regular Ge-Ge bond with added F near the interface of nitrided GeO2 on Ge(001), d_int = 1.1 Å (in Ge, from interface #2)
functional: r2SCAN
remark: one site in one model; not checked against measurements
energy of the passivation reaction with respect to free F2 molecules, for a Fermi level at the center of the Ge bandgap (negative values exothermic): -2.55 eV
passivation energy with HF, releasing 1/2 H2 (negative if exothermic, Fermi level at Ge midgap): 0.27 eV

near-interfacial V_O defect with one F atom added, a-ZrO2 on a-Al2O3, distance from interface 1 into the amorphous Al2O3: 0.9 Å
functional: r2SCAN
remark: one site in one model; includes a wider rearrangement of the stack; a lower structure may be missing; not checked against measurements
energy of reaction for passivation, atoms referenced to F2 molecules, Fermi energy at midgap of a-ZrO2 (negative = exothermic): -4.76 eV
ΔE of the reaction defect + HF → passivated defect + 1/2 H2 at E_F = midgap of amorphous ZrO2 (ΔE < 0 exothermic): -1.94 eV

N vacancy with added F near the interface of Si3N4 on the polar faces of Al0.25Ga0.75N, 1.4 Å inside Al0.25Ga0.75N from interface 1, where its (0001) metal face meets Si3N4
functional: HSE06
remark: one site in one model; not checked against measurements
energy change upon passivation, with atoms supplied by or released as F2 molecules and the Fermi energy at the center of the Al0.25Ga0.75N bandgap (negative when exothermic): -4.09 eV
ΔE_pass for HF → 1/2 H2 passivation (exothermic < 0), E_F at midgap of Al0.25Ga0.75N: -1.19 eV

O dangling bond (backed by one Si) with added F near the interface of SiO2 on Si(001) (model 2), distance from interface 2 into the amorphous SiO2: 3.8 Å
functional: r2SCAN
remark: one site in one model; its depth differs with its charge; the site was built around H, so may be tight; a lower structure may be missing; the passivant doesn't stay bonded at the defect; the defect moves or rebonds away from this site; not checked against measurements
energy of the passivation reaction with respect to free F2 molecules, for a Fermi level at the center of the Si bandgap (negative values exothermic): -2.17 eV
passivation energy with HF, releasing 1/2 H2 (negative if exothermic, Fermi level at Si midgap): 0.65 eV

O vacancy decorated with 2 F near the interface of amorphous HfO2 on amorphous SiO2 (model no. 2), distance from interface 1 into the amorphous HfO2: 0.3 Å
functional: HISS
remark: one site in one model; a lower structure may be missing; not checked against measurements
energy of reaction for passivation, atoms referenced to F2 molecules, Fermi energy at midgap of a-HfO2 (negative = exothermic): -8.21 eV
passivation reaction energy using 2 HF as the source and giving off H2 (negative for exothermic), with E_F at mid-gap of amorphous HfO2: -2.13 eV

near-interfacial V_O defect with one F atom added, a-Al2O3 on a-In3GaZn2O8, distance from interface 2 into the amorphous In3GaZn2O8: 6.7 Å
functional: HSE06
remark: one site in one model; the defect moves or rebonds away from this site; a lower structure may be missing; includes a wider rearrangement of the stack; its depth differs with its charge; not checked against measurements
energy of reaction for passivation, atoms referenced to F2 molecules, Fermi energy at midgap of a-In3GaZn2O8 (negative = exothermic): -2.17 eV
ΔE of the reaction defect + HF → passivated defect + 1/2 H2 at E_F = midgap of amorphous In3GaZn2O8 (ΔE < 0 exothermic): 0.73 eV

nitrogen dangling-bond site (2 Ga + 1 Al back bonds) with extra F near the interface that Al2O3 forms with the (0001) surface of Al0.25Ga0.75N, d = 1.3 Å into Al0.25Ga0.75N, interface 2: N-polar Al0.25Ga0.75N(000-1)/Al2O3
functional: HISS
remark: one site in one model; the site was built around H, so may be tight; a lower structure may be missing; the passivant doesn't stay bonded at the defect; the defect moves or rebonds away from this site; not checked against measurements
energy change upon passivation, with atoms supplied by or released as F2 molecules and the Fermi energy at the center of the Al0.25Ga0.75N bandgap (negative when exothermic): -2.11 eV
ΔE_pass for HF → 1/2 H2 passivation (exothermic < 0), E_F at midgap of Al0.25Ga0.75N: 0.93 eV

O vacancy with added 2 F near the interface of SiO2 on Si0.75Ge0.25(001) strained to Si, at a depth of 0.3 Å in the Si0.75Ge0.25 from interface 1
functional: HISS
remark: one site in one model; includes a wider rearrangement of the stack; not checked against measurements
energy change upon passivation, with atoms supplied by or released as F2 molecules and the Fermi energy at the center of the Si0.75Ge0.25 bandgap (negative when exothermic): -8.62 eV
passivation reaction energy (negative if exothermic) from 2 HF, releasing H2 (Fermi level at mid-gap of Si0.75Ge0.25): -2.53 eV

Si_2Ge≡Ge• dangling bond with added F, near the SiO2/relaxed Si0.5Ge0.5(001) interface, at a depth of 0.5 Å in the Si0.5Ge0.5 from interface 2
functional: HISS
remark: one site in one model; the site was built around H, so may be tight; a lower structure may be missing; not checked against measurements
energy change upon passivation, with atoms supplied by or released as F2 molecules and the Fermi energy at the center of the Si0.5Ge0.5 bandgap (negative when exothermic): -4.09 eV
ΔE_pass for HF → 1/2 H2 passivation (exothermic < 0), E_F at midgap of Si0.5Ge0.5: -1.05 eV